Calculated properties

The step running along the [010] direction on the (100) facet of Rh in Fm-3m, cubic (unreconstructed, monatomic step, from vicinal (301), terrace width 5.7 Å) was studied in r²SCAN+rVV10 on rescaled PBEsol geometries (remark: such dipoles came out smaller than the few measured ones), where its step-induced dipole moment μ per edge repeat (μ > 0 lowers the work function) equals 0.248 D.
An O atom (neighbours Ga at 1.91 Å (which has 5 O), In at 2.05 Å (5 O), In at 2.25 Å (6 O), In at 2.36 Å (6 O)) in amorphous multicomponent oxide with In, Ga and Zn cations in a mole ratio of 2:1:1 (undefected host, quenched structure no. 3, broadening width 1 eV, energies corrected to reproduce the experimental peak in ZnO) was studied in r²SCAN with a full core hole (remark: not checked against measurements; a learned potential made the glass), where its O K-edge absorption cross section at the 1st of 3 peaks equals 0.70 Mb, its O K-edge XAS peak cross-section (peak 2 of 3) equals 0.90 Mb and its σ_abs at the 3rd of 3 O K-edge peaks equals 0.40 Mb.
An O atom (bonded to 2 Ga; to 2 Ga and 1 Zn without the defect; 2.90 Å from the defect) at interstitial H (charge +1; as a hydroxyl; nearest metals Zn at 2.4 Å, Ga at 2.5 Å, Zn at 2.7 Å, Zn at 3.3 Å and Zn at 3.3 Å) in a-InGaZnO₄ at a low density of 4.75 g/cm³ was studied in HSE06 on r²SCAN geometries (remark: such values missed their lab check; a learned potential made the glass; includes a lasting rearrangement of the glass; the sign means little, as η is near 1), where its oxygen-17 quadrupolar coupling C_Q equals 5.81 MHz.
Mo(CO)₆* on Si-terminated tetragonal MoSi₂(112) with Cl* preadsorbed at 2.4 nm⁻² (A = 1.65 nm²) was studied in optB88-vdW//rev-vdW-DF2 (remark: the same calculation in rev-vdW-DF2 missed its lab check on clean surfaces; an adsorbed state may be short-lived; it binds differently on the clean surface), where its change in adsorption energy relative to the clean surface (positive = weaker binding) equals -0.07 eV.
Chevrel-phase TlMo₆Se₈ (at the r2SCAN equilibrium geometry) was studied in r²SCAN + Boltzmann transport with a constant mean free path (remark: this method missed its lab check; a component's sign depends on the scattering that is assumed), where its 295 K ordinary Hall coeff. (low field, B along a, − for electrons, + for holes) equals 9.40 ×10⁻¹⁰ m³/C, its 295 K low-field ordinary Hall coefficient (B along c, electrons negative, holes positive) equals -2.42 ×10⁻¹⁰ m³/C and its ordinary RH at 295 K (low-field limit, directional average, negative if electron-like) equals 5.46 ×10⁻¹⁰ m³/C.
CH₃CCHC(CH₂)O* → CH₃CCHCCH₂* + O* on Al/Co-terminated CoAl(110) was studied in optB88-vdW//rev-vdW-DF2 (remark: the same calculation in rev-vdW-DF2 missed its lab check), where its Ea from the adsorbed reactant equals 0.52 eV.
Zn(C2H5)(acac) adsorbed on Ir(111) (acac: acetylacetonate) was studied in detailed balance with unit sticking on rev-vdW-DF2 (remark: this method missed its lab check on binding energies), where its log10 of the desorption rate constant in s⁻¹ at 200 °C equals -6.4, its log10 of the desorption rate constant in s⁻¹ at 300 °C equals -1.7 and its log10 of the desorption rate constant in s⁻¹ at 400 °C equals 1.6.
gaseous PtCl2 was studied in ωB97M(2)//PBE0-D3(BJ) (remark: spin-orbit coupling is treated only roughly), where its broken-symmetry (BS) singlet energy referenced to the triplet equals 26.7 kJ/mol.
Within r²SCAN+rVV10, initially pristine α-Al₂O₃(0001) after substitution of 2 F for each of 5.1 O atoms per nm² (cell area 1.37 nm²) is found to have a pre-modification mean Bader charge of surface Al that becomes bonded to 1 added F of 2.58 e, a mean net atomic charge (Bader) after modification, surface Al with 1 added F neighbors of 2.60 e, an initial mean bond distance to back-bonded O neighbours, intact bonds, for surface Al that takes up 1 added F of 1.844 angstrom and a final mean length of surviving Al–O back bonds at surface Al coordinated by 1 added F of 1.857 angstrom.
An O atom (neighbours Zn at 1.92 Å (which has 4 O), Zn at 1.94 Å (4 O), Zn at 1.96 Å (4 O), In at 2.17 Å (6 O); 2.98 Å from the defect) at an O vacancy (charge 0; the missing O was bonded to 2 In and 2 Zn; nearest metals In at 1.7 Å, Zn at 2.1 Å, In at 2.2 Å, Zn at 2.6 Å and Ga at 3.2 Å) in amorphous multicomponent oxide with In, Ga and Zn cations in a mole ratio of 3:1:1 (broadened by 1 eV, energy scale aligned to the experimental peak of ZnO) was studied in r²SCAN with a full core hole (remark: such values missed their lab check; a learned potential made the glass), where its rising-edge energy at 0.25 Mb in the O K-edge absorption spectrum equals 532.30 eV, its O K-edge absorption centroid position in the 528–548 eV window equals 538.67 eV, its O K-edge XAS peak position (1st of 2 peaks) equals 535.4 eV and its E_peak (O K-edge XAS, 2nd of 2 peaks) equals 544.2 eV.
Within a mean-field microkinetic model on optB88-vdW//rev-vdW-DF2 (worse than guessing on published processes), thermal ALD of RuAl on Al-terminated RuAl(100) from Ru(dmbd)(CO)3, then AlCl3, then H2 (doses: 10 Pa for 2 s then 100 Pa for 10 s then 100 Pa for 10 s, with 5 s purges, dmbd: 2,3-dimethylbutadiene) (remark: this model missed its lab check; growth from the precursor alone may be false; the model has no sink for the precursor's carbon, so any that stays limits growth; self-limited growth, off the film's composition, with solid C favoured; not yet steady) is found to have a net growth per cycle (GPC) of Al at 400 °C of 0.0080 atoms/nm² and a net growth per cycle (GPC) of Ru at 400 °C of 0.34 atoms/nm².
one added water molecule (whole or as two hydroxyls) in amorphous In-Ga oxide (In:Ga = 1:2) (at a site beside a void where it rests at charge 0 as two hydroxyls, with O bonded to Ga at 1.84 Å, Ga at 1.94 Å, and O bonded to Ga at 1.93 Å, Ga at 2.01 Å) was studied in HSE06 (relaxed in HSE06) (remark: a learned potential made the glass; not checked against measurements, and a related check on crystals missed; one site in one model), where its energy change on splitting the molecule into two hydroxyl groups equals -0.92 eV.
Within r²SCAN+rVV10, the reaction GeH4(g) → GeH3* + H* (dissociative adsorption; GeH3 goes to the Ge atom and H to the Si atom) at the two atoms of one dimer (bare Ge and bare Si) on adsorbate-free Ge(001)-(2×1) (surface supercell of 2.56 nm²) is found to have a zero-point vibrational contribution to the activation energy out of the adsorbed precursor state of -0.04 eV, a ZPE correction to the transition state energy, referenced to the separated reactants of -0.01 eV, a ZPE correction to the adsorption energy of the unreacted adsorbed state of 0.03 eV and a zero-point energy correction to the reaction energy from the separated reactants to the product of 0.04 eV.
Within r²SCAN, B on Ga's site next to interstitial H in zinc-blende GaAs in F-43m (in its lowest form at each charge) is found to have a defect relaxation volume for q = 0 of -6.5 Å³, a dE_f/dε for biaxial strain in the (001) plane, tension positive, q = 0 of 34 meV/%, a rate of change of the formation energy with uniaxial-stress tensile strain along [110], q = 0, lowest value over orientations of -23 meV/% and a strain sensitivity of the defect formation energy under [110] uniaxial tensile stress, signed maximum over orientations (q = 0) of 56 meV/%.
the isolated neutral C–Au diatomic system (lowest-lying state found, central collision (b = 0), energy in the centre-of-mass frame) was studied in scalar-relativistic r²SCAN (remark: not checked against measurements), where its r_min at 1 eV equals 1.422 angstrom, its r_min at 3 eV equals 1.366 angstrom, its r_min at 10 eV equals 1.243 angstrom, its r_min at 30 eV equals 1.073 angstrom, its r_min at 100 eV equals 0.855 angstrom and its r_min at 300 eV equals 0.658 angstrom.
Within rev-vdW-DF2//PBE0-D3(BJ), the gas-phase reaction Al(CH3CH(CH2)CH3)2F → Al(CH3CH(CH2)CH3)(CH3)F + CH3CHCH2 (remark: not checked against measurements) is found to have a ΔH_rxn at 298 K of 72.4 kJ/mol.
wz-Al₀.₇₅Sc₀.₂₅N with O impurities on 6.25% of anion lattice sites, compensated by vacancies on 2.08% of cation lattice sites (film orientation (0001), 0% biaxial strain, single quasi-random Al₃₅Sc₁₂N₄₅O₃ supercell, mono-domain) was studied in LDA (remark: the same calculation in r2SCAN+rVV10 missed its lab check), where its effective piezoelectric coefficient d33,f of a clamped film along the film normal equals 9.66 pm/V.
Within rev-vdW-DF2, Ti atom occupying the N lattice site of a freestanding h-BN single layer (remark: the same atoms are lower as another defect; depends on the cell's size; a lower bound, as the guest's own compounds aren't counted; not checked against measurements) is found to have a formation energy of the neutral defect (B-rich, Ti from hcp Ti) of 7.11 eV and a formation energy of the neutral defect (N-rich, Ti from hcp Ti) of 9.66 eV.
the process CH₂(SiH₃)₂(g) + e⁻ → SiH₃CH₂SiH₂⁺(g, rearranged) + H(g) + 2e⁻ (parent molecule: 1,3-disilapropane) was studied in ωB97M-V//ωB97X-D3(BJ) (remark: not checked against measurements), where its thermochemical threshold at 0 K equals 10.44 eV.
Within ωB97M-V//ωB97X-D3(BJ), the reaction MgFCl(g) + e⁻ → MgCl⁺(g) + F⁻(g) + e⁻ (remark: not checked against measurements) is found to have a thermochemical threshold at 0 K of 10.28 eV.
An O atom (bonded to 1 In and 3 Zn; 3.39 Å from the defect) at an O vacancy (charge 0; the missing O was bonded to 3 In; nearest metals In at 1.8 Å, In at 1.9 Å, In at 2.7 Å, Zn at 3.0 Å and Zn at 3.3 Å) in In-Zn-O in the amorphous phase (In:Zn at. ratio 1:1) was studied in r²SCAN (remark: not checked against measurements; a learned potential made the glass; with the core hole its sign may differ), where its initial-state O 1s binding energy relative to the average for oxygen in the defect-free film equals 0.19 eV and its defect-induced initial-state shift in the O 1s binding energy of the same atom equals 0.12 eV.
the reaction of the F⁻ anion with SiF₃–GeH₃ (model compound for SiGe) that cleaves the Si–Ge linkage in water (3 additional explicit water molecules, 1 M etchant, associative mechanism) was studied in ωB97M-V/SMD//B3LYP-D4 (remark: this method missed its lab check), where its electronic energy of the fourth transition state relative to the separated reactants (2 H transfers) equals -51.5 kJ/mol and its relative electronic energy of the product complex (separated reactants set to zero) equals -183.9 kJ/mol.
C substituting for Si at the Σ3 (112)[1-10] symmetric tilt grain boundary in fluorite CoSi2 (boundary loaded with 2.89 solute atoms per nm²) was studied in LAK + Landauer transport (remark: the same calculation in r2SCAN missed its lab check on pure metals' clean boundaries; the solute changed the boundary's structure; may not be converged), where its segregation-induced change in GB specific resistance equals 1.05 fΩ m², its RA product equals 2.86 fΩ m², its ⟨R⟩, average electron reflection probability equals 69.8 % and its Landauer conductance per unit cross-sectional area equals 0.2440 ×10¹⁵ S/m².
Within B3LYP-D4/C-PCM, the third transition state (TS3) on the pathway in which HF₂⁻ attacks SiF₃-OSi(OH)₂F (a cluster representing SiO₂) in water and cleaves its Si–O bond (3 further explicit waters, etchant at 1 mol/L, associative path; at this point: H transfer) is found to have a Si(central)–O(leaving) bond length of 1.884 angstrom and an absolute value of the imaginary frequency of 463 1/cm.